With HSE06, we obtain for Nd2PtCu (Amm2) a calculated band gap of 0.00 eV.